r2SCAN meta-GGA gives in-plane diffusion of Cu in the Σ = 7 (321)[-111] symmetric tilt grain boundary of Au (fcc) (remark: this method missed its lab check) an activation energy for migration of the Cu–vacancy pair on Au sites along [-111] of 0.44 eV and an activation energy for migration of the Cu–vacancy pair on Au sites along [1-45] of 0.50 eV.